DFT results

formula  symmetry  system  functional  substitution energy [eV]
tetragonal CuBaO2  P4/mmm  point defect Se_{O}, on 1 of 16 sublattice sites  SevenNet-l3i5 (machine-learned potential)  2.82
wurtzite-stannite SnZnCu2S4  -  point defect Bi_{S} (site 3 of 3), on 1 of 16 sublattice sites  DFT-PBEsol  2.44